First-principles data

When the gas-phase dissociative electron attachment e⁻ + SiFCl2I → SiFClI + Cl⁻ is calculated with PBE0-D3(BJ)//ωB97X-D3(BJ) (remark: not checked against measurements), the minimum energy thermochemically required for the reaction at 0 K is 1.03 eV. When the (001) surface of HfSi2 (Cmcm) (C49 structure, axes c < a < b, 18.2 Å slab, relaxed in the 1×1 cell, cut between atomic planes 1.82 Å apart, with Hf and Si outermost on both sides, for the outermost Si atom) is calculated with DFT (r2SCAN), the outward displacement from the ideal bulk position is 0.14 Å, the displacement parallel to the surface from the ideal bulk site is 0.26 Å, the Bader charge is -0.70 e and the nearest-neighbor Si-Si distance is 2.354 Å. When MoO2Cl2 adsorbed on a full inhibitor layer of butylphosphonic acid (bound by BuPO3H2 → PC4H10O3* + ½ H2; 5.9 per nm²), less one molecule per cell, on bare molybdenum(110) (1.54 nm² of surface per supercell) is calculated with transition-state theory on r2SCAN+rVV10 (remark: not checked against measurements; the adsorbed precursor has a lower state, perhaps behind a barrier; the adsorbed precursor is ionized, so this holds only at about one per cell; the reference layer relaxed to a lower form; with estimated vibrations), the Ea(molecular desorption, 400 °C) in the Arrhenius rate law is 1.03 eV, the log₁₀ of the Arrhenius prefactor for desorption of the intact molecule, in s⁻¹, at 400 °C is 16.4, the log10(k_des/s⁻¹) for molecular desorption at 250 °C is 6.5, the log10(k_des/s⁻¹) for molecular desorption at 400 °C is 8.8 and the log10(k_des/s⁻¹) for molecular desorption at 550 °C is 10.1. When a N-on-Al antisite defect (NAl) in AlN (charge -3, spin 1/2, about C1 symmetry, nucleus: Al with 4 N at 1.81 to 1.90 Å, 2.89 Å from the atom with the most spin) is calculated with r2SCAN on HSE06 geometries (remark: the sign means little, as η is near 1), the aluminum-27 nuclear quadrupole coupling eQV_zz/h is 4.20 MHz. We ran TASK on O_i point defect near the SiO2-on-Si3N4 interface (d = 1.9 Å from interface 1 into a-SiO2, bonding: 2 Si (q = +2), 2 Si (q = -2)) (remark: one site in one model; a metastable level in HSE06; includes a wider rearrangement of the stack; the same calculation in HSE06 missed its lab check) and found that its trap energy ET − EV for the -1/-2 transition, with respect to the a-Si3N4 valence band is 0.79 eV. When an O atom (bonded to 1 In, 1 Ga and 1 Zn; 2.85 Å from the defect) at an O vacancy holding one H (charge -1; as H on metal; the missing O was bonded to 2 In and 2 Zn; nearest metals Zn at 1.9 Å, In at 2.0 Å, In at 2.5 Å, Zn at 2.8 Å and In at 3.5 Å) in amorphous InGaZnO4 quenched at 270 K/ps is calculated with HSE06 on r2SCAN geometries (remark: such values missed their lab check; a learned potential made the glass; metals trap two of the electrons, and in HSE06 such forms are almost never as stable as charge +1; includes a lasting rearrangement of the glass), the ¹⁷O QCC (C_Q) is 5.94 MHz. We ran RPBE on diffusion of the Ni vacancy along the (011) twin boundary in MnP-type NiSi (remark: not checked against measurements) and found that its defect segregation energy with respect to bulk NiSi (negative = bound) is -0.22 eV. We ran r2SCAN+rVV10 on interstitial B at the coincidence interface of Al3Sc(111) with two sheets of graphene (most stable site, one solute atom per 0.87 nm², matched at 3:16 surface cells, rotated by 30°, graphene strained by 1.8% and 1.8%) (remark: an idealized interface, with no sites tried inside the graphene) and found that its distance between the boron solute and its closest aluminum neighbor is 2.07 Å, its distance between the boron solute and its closest scandium neighbor is 2.64 Å, its Bader partial charge of the B impurity atom is -2.48 e and its volume of the Voronoi polyhedron around the B solute is 16.1 Å3. When Lu2ReC2 (Pnma) (r2SCAN-optimized geometry with lattice parameters b < a < c) is calculated with r2SCAN + Boltzmann transport with a constant mean free path (remark: this method missed its lab check), the initial slope dρ_H/dB of the ordinary Hall resistivity for B ∥ a at 295 K (negative if electron-like) is -1.95 ×10⁻¹⁰ m³/C, the normal Hall coefficient at 295 K (low field along b, negative for n-type conduction) is 13.3 ×10⁻¹⁰ m³/C, the normal Hall coefficient at 295 K in a weak magnetic field parallel to c (negative for n-type conduction) is -0.364 ×10⁻¹⁰ m³/C and the ordinary Hall coefficient R0 in the weak-field limit at 295 K, averaged over directions (negative for electron-like carriers) is 3.66 ×10⁻¹⁰ m³/C. We ran HSE06 (relaxed in HSE06) on a-In-Zn-O (In:Zn = 1:3) containing an H_i defect (mean across sites, EF at CBM, reservoir ½H2) (remark: a learned potential made the glass; not checked against measurements) and found that its formation energy of the defect in the +1 charge state is -0.81 eV. When an O atom (bonded to 3 In and 1 Zn; to 2 In and 1 Zn without the defect; 3.36 Å from the defect) at interstitial H (charge -1; as H on metal; nearest metals Ga at 1.5 Å, In at 2.3 Å, Zn at 2.5 Å, Zn at 2.5 Å and Zn at 3.1 Å) in amorphous indium gallium zinc oxide with an atomic ratio of In:Ga:Zn = 1:1:4 is calculated with DFT (r2SCAN) (remark: such values missed their lab check; a learned potential made the glass; usually not the lowest form at this charge; includes a lasting rearrangement of the glass), the ¹⁷O QCC (C_Q) is 2.19 MHz and the EFG asymmetry parameter η is 0.71. We ran ωB97M-V//ωB97X-D3(BJ) on gaseous AlMe2(NH2) (name: amidodimethylaluminium) (remark: more diffuse functions might bind the anion more; the ion is at best metastable) and found that its r.m.s. radius of the attached electron's orbital in the geometry-optimised anion is 3.1 Å. When an N atom (in C6H18HfN3; bonded to 2 C and Hf; one of 3 alike) of the adsorbed product of the step O-H* + Hf(NMe2)4 → O-Hf(NMe2)3* + HNMe2 on TiN(111) covered by 2/3 ML O + 1/3 ML OH, both on the N sites that continue the bulk lattice (coverage = 1.08/nm2) is calculated with r2SCAN ΔSCF on r2SCAN+rVV10 geometries (remark: not checked against measurements; an idealized termination; the product may have lower forms), the initial-state component of the N 1s chemical shift with respect to N with one Hf and 2 C neighbours in tetrakis(dimethylamino)hafnium vapour, after addition of the pre-adsorption surface work function is 0.37 eV. When LiNbO3 (R3c) (LiNbO3 structure, (10-10) biaxial tension, equal in-plane strains, zero out-of-plane normal stress) is calculated with DFT (r2SCAN), the strain energy at 0.8% biaxial strain is 0.9 meV/atom, the strain energy at 2% biaxial strain is 6.0 meV/atom, the strain energy at 4% biaxial strain is 22.9 meV/atom, the strain energy at 5% biaxial strain is 34.7 meV/atom, the strain energy at 6% biaxial strain is 48.0 meV/atom and the strain energy at 6.4% biaxial strain is 53.8 meV/atom. When the gas-phase dissociative ionization e⁻ + MoCp(CO)2(NO) → Mo(CO)2(NO) + Cp⁺ + 2 e⁻ is calculated with ωB97M-V//ωB97X-D3(BJ) (remark: not checked against measurements; the double hybrid and the other functionals disagree), the minimum energy thermochemically required for the reaction at 0 K is 13.44 eV. When an In atom (neighbours O at 2.01, 2.11, 2.15, 2.20 and 2.28 Å; nearest metal In at 3.30 Å; 4.87 Å from the defect) at an O vacancy (charge +1; the missing O was bonded to 2 In, 1 Ga and 1 Zn; nearest metals In at 2.1 Å, Zn at 2.3 Å, In at 2.6 Å, In at 3.2 Å and Ga at 3.2 Å) in amorphous In-Ga-Zn oxide (In:Ga:Zn = 5:1:3) is calculated with HSE06 on r2SCAN geometries (remark: a learned potential made the glass; it may ionize in a larger cell; this form is never the stable one in HSE06), the integrated s spin density within the atom's PAW sphere is 0.003 electrons, the p-projected spin density integrated over the atomic PAW sphere is 0.001 electrons and the on-site d spin population (PAW sphere) is 0.001 electrons. We ran r2SCAN + one-dimensional multiphonon theory with HSE06 coupling on substitutional S on the O site (SO) in alpha-Al2O3 (R-3c) (net spin moment: 1 μB for charge +3, 0 μB for charge +2, metastable defect configuration for charge +2) (remark: it has rearranged away from the named sites; one charge is never the lowest (negative U); one vibration describes it poorly; the repulsion is overstated; such values missed their lab check badly, and real capture can be far faster) and found that its direct nonradiative multiphonon hole capture cross section at T = 300 K, initial charge state +2 is 2.4e-20 cm². We ran ωB97X-D3(BJ) on gaseous Pt(CO)2(NCMe)⁻ (doublet, in loosely held pieces, anion of: (acetonitrile)dicarbonylplatinum) and found that its shortest Pt–C interatomic distance is 1.886 Å and its R_Pt–N is 6.025 Å. We ran B2GP-PLYP-D3(BJ)//ωB97X-D3(BJ) on ion-pair production in the gas phase (e + Mo(CO)2(PH3) → PH3⁺ + Mo(CO)2⁻ + e) (remark: not checked against measurements) and found that its minimum energy thermochemically required for the reaction at 0 K is 10.52 eV. When the gas-phase ion-pair formation e⁻ + IrHCl2 → IrHCl⁺ + Cl⁻ + e⁻ is calculated with PBE0-D3(BJ)//ωB97X-D3(BJ) (remark: not checked against measurements), the minimum energy thermochemically required for the reaction at 0 K is 9.31 eV. When the band of the Si-H stretch of SiH bonded to three Si (3 modes per cell) at the reacting site after the step BH3(g) → BH2* + H* (at two bonded surface atoms (bare Si and bare Si)) on Si(110) surface with all other sites capped by H (computational cell 1.3 nm² in area) is calculated with DFT-PBEsol (remark: the product may have lower forms), the intensity-weighted harmonic frequency ΣI_iω_i/ΣI_i is 2094 cm⁻¹. We ran rev-vdW-DF2 on surface decomposition of CH3CO* to CH3C* + O* on the Al termination of RuAl(100) and found that its TS C···O distance (bond cleavage) is 2.32 Å, its ν‡ (magnitude of the imaginary frequency, fixed slab) is 160 cm⁻¹, its net atomic Bader charges summed over the adsorbate in the transition state is -2.62 e and its ZPE difference between transition state and initial state is -0.06 eV. We ran transition-state theory with Eckart tunneling on PBE0-D3(BJ)//ωB97X-D3(BJ) on the gas-phase reaction MoO2Br2 + cyclo[OSiH2OSiH2OSiH2OSiH2] → MoO2(OSiH2OSiH2OSiH2OSiH2Br)Br (second reactant: a molecular model of a siloxane ring of four Si; surface modeled: silica) (remark: not checked against measurements) and found that its log₁₀[k∞(100 °C)/(cm³ molec⁻¹ s⁻¹)] is -29.0, its log₁₀[k∞(200 °C)/(cm³ molec⁻¹ s⁻¹)] is -26.3, its log₁₀[k∞(300 °C)/(cm³ molec⁻¹ s⁻¹)] is -24.5 and its log₁₀[k∞(400 °C)/(cm³ molec⁻¹ s⁻¹)] is -23.2. We ran r2SCAN with HSE06 band edges + a hydrogenic model with r2SCAN's band mass on a Na interstitial (Na_i) in GaP (optimal growth conditions for doping, Na at -0.46 eV on a chemical-potential scale where the pure element is 0) (remark: a lower state may be missing; not checked against measurements) and found that its charge-state 0 formation energy (EF at the VB maximum) is 2.85 eV. We ran DFT-PBEsol on the band of the antisymmetric W-F stretch of F bonded to W (one mode per cell) at the reacting site after the step O-H* + WF6 → O-WF5* + HF on HfO2(-111) (monoclinic, hydroxylated, terminal OH 2.3/nm², bridging OH 2.3/nm²) (computational cell 1.3 nm² in area) (remark: not checked against measurements; the product may have lower forms; rough, from few k-points) and found that its absolute IR intensity A per cell (E ∥ surface, both directions summed) is 150 km/mol. We ran harmonic transition-state theory on RPBE//rev-vdW-DF2 on splitting of CH2CHCHCCHCH* into co-products CHCHCCHCH* and CH2* on the (111) face of copper (remark: the saddle has no imaginary mode on a rigid slab) and found that its log10(kf/s⁻¹) at 200 °C is -3.2, its log10(kf/s⁻¹) at 300 °C is -0.3, its log10(kf/s⁻¹) at 400 °C is 1.7 and its log10 kb (s⁻¹ per site, unit coverages) at 300 °C is 10.6. When Si on In's site next to interstitial O in bixbyite In2O3 (Ia-3) (in its lowest form at each charge) is calculated with hybrid DFT (HSE06) (remark: not checked against measurements), the defect relaxation volume in charge state +1 at EF = E_VBM is -3.6 Å3, the trace of the relaxation volume tensor for q = +1, EF at the CBM is 2.3 Å3, the lowest (most negative or least positive) strain derivative of the formation energy among defect orientations, (001) biaxial tension, charge state +1, Fermi level at the valence band maximum is 13 meV/%, the biaxial strain coefficient of the defect formation energy ((001) plane, tensile positive), highest value over all orientations, charge state +1, Fermi energy at the valence-band edge is 79 meV/%, the dE_f/dε for uniaxial stress ∥ [110] (ε > 0 in tension, q = +1, EF = E_VBM, min. over orientations) is -42 meV/% and the max. dE_f/dε over orientations (uniaxial stress ∥ [110], tensile ε > 0, q = +1, EF = E_VBM) is 59 meV/%. We ran r2SCAN+rVV10 on SiMe3(NEt2) adsorbed on bare Cu2O(111) (coverage 0.81 per nm², intact) (remark: not checked against measurements; the surface is metastable, as it has a lower form) and found that its adsorption energy, defined as E(adsorbate/surface) − E(surface) − E(free adsorbate) is -1.60 eV. We ran LC-ωPBE-D3(BJ)/SMD//B3LYP-D4 on Si–O bond cleavage in Si(OSiH3)(OH)2-OSiH3 (a cluster model of SiO2) by HF in aqueous solution (1 M etchant, 4 more waters treated explicitly, associative channel) (remark: this method missed its lab check; the change with temperature is unreliable) and found that its log10 of the Eyring rate constant per bond (s⁻¹) at 80 °C and 1 M etchant is 1.5. When one In atom on free-standing monolayer h-BN with a single N vacancy is calculated with rev-vdW-DF2 on r2SCAN+rVV10 geometries (remark: not checked against measurements), the top-to-bottom penetration barrier (Eb) from the as-landed adsorbed state is 5.27 eV and the Ea for penetration of the sheet from below, from the landing site is 5.27 eV. When Zr5InPb3 (P63/mcm) (r2SCAN structure) is calculated with LAK, the average Fermi velocity is 3.53 ×10⁵ m/s. When an isolated [10-10] wire in vacuum, 0.57 nm in diameter, of TaN (P-6m2) (modeled as a periodic Ta6N6 cell of 12 atoms) is calculated with RPBE on rescaled r2SCAN geometries (remark: run without spin, though it may be magnetic), the smearing-broadened DOS(EF) for an in-gap Fermi level is 0.0353 states/(eV atom).